We ran RPBE on r2SCAN geometries on a tin substitutional on silicon (SnSi) in Ti<sub>5</sub>Si<sub>3</sub> (#193) (remark: not checked against measurements) and found that its Sn impurity formation energy, referenced to bulk Sn and bulk Si is 1.50 eV.
We ran DD-PBE0 on r2SCAN geometries on interstitial Cu in amorphous LaAlO<sub>3</sub> (charge state 0, ground-state site in each structural model, averaged over models) (remark: not checked against measurements; a learned potential made the glass; charge or spin leaves the guest in some cells) and found that its dissolution energy with respect to a free Cu atom is -0.53 eV.
When interstitial carbon (C<sub>i</sub>) in RhAl (#221) (C in its ground-state site, adjacent to 2 Al and 4 Rh, diamond as the carbon reference state) is calculated with PBEsol on rescaled r2SCAN geometries (remark: not checked against measurements), the heat of solution without zero-point correction is 4.29 eV.
When one N atom captured by the Al monovacancy in AuAl<sub>2</sub> (#225) (4-fold Al-coordinated N, one Au transferred from the Au to the Al sublattice, relative to the defect-free host, chemical potentials from gaseous N<sub>2</sub> and pure Al) is calculated with RPBE on rescaled r2SCAN geometries (remark: not checked against measurements), the heat of solution without zero-point correction is 1.92 eV and the solution energy including r2SCAN zero-point energy is 1.94 eV.
When one B atom captured by the Ti monovacancy in TiN (#225) (relative to the defect-free crystal, B adjacent to 3 N, B<sub>2</sub>H<sub>6</sub> as B source and H<sub>2</sub> as by-product, pure Ti as reservoir for the removed Ti) is calculated with PBEsol on rescaled r2SCAN geometries (remark: not checked against measurements), the heat of solution without zero-point correction is 4.53 eV and the solution energy including r2SCAN zero-point energy is 4.24 eV.
When one H2 molecule in hydrogenated amorphous carbon (a-C:H, 36 at.% H, C<sub>96</sub>H<sub>54</sub> cell) (at the minimum-energy site of one simulation cell, centre 2.8 Å from the closest atom of the guest-free glass, closest contact H···H = 2.56 Å) is calculated with PBE0-D3(BJ) on r2SCAN+rVV10 geometries (remark: not checked against measurements; the glass is a bond-switching model), the incorporation energy E<sub>inc</sub> (free-gas reference, negative means bound) is -0.14 eV.
When one N2 molecule in amorphous Ta2O5 (at one cell's lowest site, centred 2.46 Å from the nearest atom of the undisturbed glass, closest contact N to O 2.53 Å) is calculated with r2SCAN on r2SCAN+rVV10 geometries (remark: not checked against measurements; a learned potential made the glass), the incorporation energy E<sub>inc</sub> (free-gas reference, negative means bound) is 0.58 eV.
When a sodium substitutional on tantalum (NaTa) in TaSi<sub>2</sub> (#180) (element-rich limits at μ<sub>i</sub> = μ<sub>i</sub>(pure element) or where a vacancy formation energy reaches zero, other compounds neglected) is calculated with RPBE on r2SCAN geometries (remark: not checked against measurements), the defect formation energy of dissolved Na, Ta-rich chemical potentials, bulk Na reference is 3.78 eV and the defect formation energy of dissolved Na, Si-rich chemical potentials, bulk Na reference is 2.45 eV.
When one N2 molecule in amorphous SiCN:H with a hydrogen content of 21 at.% (simulation cell Si<sub>46</sub>N<sub>32</sub>C<sub>26</sub>H<sub>28</sub>) (lowest-energy site in one cell, centered 1.79 Å from the nearest atom of the pristine glass, shortest contact N–H 2.41 Å) is calculated with PBE0-D3(BJ) on r2SCAN+rVV10 geometries (remark: not checked against measurements; the glass is a bond-switching model; bonds of the glass change; for the intact gas, which may also react with the glass; counted from a lower form of the glass), the incorporation energy E<sub>inc</sub> (free-gas reference, negative means bound) is -0.25 eV.
When Ni on N's site in Ti2N (P42/mnm) is calculated with optB86b-vdW on r2SCAN geometries (remark: not checked against measurements), the defect formation energy of dissolved Ni, chemical potentials set by bulk Ni and N<sub>2</sub> is 6.26 eV.
When one CO molecule in silicon oxycarbide (amorphous, 9 at% C, 0 at% H, model formula Si<sub>42</sub>C<sub>10</sub>O<sub>64</sub>) (at the minimum-energy site of one simulation cell, centre 3.41 Å from the closest atom of the guest-free glass, closest contact O···O = 3.17 Å) is calculated with r2SCAN+rVV10 (remark: not checked against measurements; the glass is a bond-switching model; for the intact gas, which may also react with the glass), the incorporation energy E<sub>inc</sub> (free-gas reference, negative means bound) is -0.35 eV and the zero-point vibrational energy (ZPVE) correction to the solution energy is 0.03 eV.
When one HCl molecule in a-SiC:H with 42 at.% H (modeled as Si<sub>40</sub>C<sub>44</sub>H<sub>60</sub>) (at the minimum-energy site of one simulation cell, centre 1.76 Å from the closest atom of the guest-free glass, closest contact H···H = 1.44 Å) is calculated with PBE0-D3(BJ) on r2SCAN+rVV10 geometries (remark: not checked against measurements; the glass is a bond-switching model; for the intact gas, which may also react with the glass), the incorporation energy E<sub>inc</sub> (free-gas reference, negative means bound) is 0.16 eV.
When an additional Mg atom dissolved in a-SiC:H (42% H) (charge state +2, E<sub>F</sub> at midgap, averaged over the lowest-energy site of each cell) is calculated with DD-PBE0 on r2SCAN geometries (remark: not checked against measurements; the glass is a bond-switching model), the dissolution energy with respect to a free Mg atom is 1.31 eV.
We ran PBEsol on rescaled r2SCAN geometries on interstitial Cl in RuSi (Pm-3m) (most stable site, Cl next to 2 Si and 4 Ru, Cl taken from HCl with release of H2) (remark: not checked against measurements; the small cell strains the interstitial, raising its energy) and found that its heat of solution without zero-point correction is 9.39 eV and its solution energy including r2SCAN zero-point energy is 9.40 eV.
When one He atom in low-k organosilicate glass (SiCOH) with a 1:3 CH3:Si ratio (Si<sub>30</sub>C<sub>10</sub>O<sub>55</sub>H<sub>30</sub> supercell) (lowest-energy site in one cell, centered 2.77 Å from the nearest atom of the pristine glass, shortest contact He–H 2.79 Å) is calculated with rev-vdW-DF2 on r2SCAN+rVV10 geometries (remark: not checked against measurements; the glass is a bond-switching model), the incorporation energy E<sub>inc</sub> (free-gas reference, negative means bound) is -0.05 eV.
When one H2O molecule in amorphous Ta<sub>3</sub>N<sub>5</sub> network (lowest-energy site in one cell, centered 2.36 Å from the nearest atom of the pristine glass, shortest contact H–N 1.85 Å) is calculated with r2SCAN+rVV10 (remark: not checked against measurements; a learned potential made the glass; bonds of the glass change; for the intact gas, which may also react with the glass), the incorporation energy E<sub>inc</sub> (free-gas reference, negative means bound) is -0.64 eV and the zero-point vibrational energy (ZPVE) correction to the solution energy is 0.11 eV.
We ran r2SCAN+rVV10 on rescaled r2SCAN geometries on Br trapped at a vacancy of Al in CuAl2 (I4/mcm) (Br next to 6 Al and 4 Cu, including the vacancy's formation, Br taken from Br2 gas, removed Al referred to the pure element) (remark: not checked against measurements) and found that its heat of solution without zero-point correction is 1.75 eV and its solution energy including r2SCAN zero-point energy is 1.76 eV.
When Cl trapped at a vacancy in Rh (Fm-3m) (Cl next to 12 Rh, including the vacancy's formation, Cl taken from Cl2 gas) is calculated with r²SCAN (remark: not checked against measurements), the heat of solution without zero-point correction is 2.71 eV and the solution energy E<sub>sol</sub> including zero-point energy is 2.72 eV.
We ran PBEsol on r2SCAN geometries on Co on B's site in TiB2 (P6/mmm) (remark: not checked against measurements; may not be converged with the cell's size) and found that its Co impurity formation energy, referenced to bulk Co and bulk B is 3.79 eV.
We ran r²SCAN on a cobalt substitutional on titanium (CoTi) in TiSi<sub>2</sub> (#70) (element-rich limits at μ<sub>i</sub> = μ<sub>i</sub>(pure element) or where a vacancy formation energy reaches zero, other compounds neglected) (remark: not checked against measurements) and found that its defect formation energy of dissolved Co, Ti-rich chemical potentials, bulk Co reference is 2.14 eV and its defect formation energy of dissolved Co, Si-rich chemical potentials, bulk Co reference is 0.56 eV.
When one CO2 molecule in amorphous SiO<sub>2</sub> (OH/Si = 1/6, modeled as Si<sub>36</sub>O<sub>75</sub>H<sub>6</sub>) (lowest-energy site in one cell, centered 2.85 Å from the nearest atom of the pristine glass, shortest contact O–H 1.96 Å) is calculated with PBE0-D3(BJ) on r2SCAN+rVV10 geometries (remark: not checked against measurements; the glass is a bond-switching model), the incorporation energy E<sub>inc</sub> (free-gas reference, negative means bound) is -0.42 eV.
When Ge on Al's site in TiAl3 (I4/mmm) (the lowest of the inequivalent sites, rich limits set by the pure elements or spontaneous vacancies, ignoring other compounds) is calculated with PBEsol on r2SCAN geometries (remark: not checked against measurements), the defect formation energy of dissolved Ge, Ti-rich chemical potentials, bulk Ge reference is -0.82 eV and the defect formation energy of dissolved Ge, Al-rich chemical potentials, bulk Ge reference is -0.28 eV.
When interstitial hydrogen (H<sub>i</sub>) in Pd (#225) (ground-state site, H source gas: H<sub>2</sub>) is calculated with RPBE on rescaled r2SCAN geometries (remark: run without spin, though r2SCAN would give the crystal moments), the heat of solution without zero-point correction is 0.05 eV and the solution energy including r2SCAN zero-point energy is -0.03 eV.
When one Ne atom in amorphous SiOCN with 11% H (modelled as Si40O40N18C10H14) (at one cell's lowest site, centred 2.88 Å from the nearest atom of the undisturbed glass, closest contact Ne to H 2.87 Å) is calculated with rev-vdW-DF2 on r2SCAN+rVV10 geometries (remark: not checked against measurements; the glass is a bond-switching model), the incorporation energy E<sub>inc</sub> (free-gas reference, negative means bound) is -0.10 eV.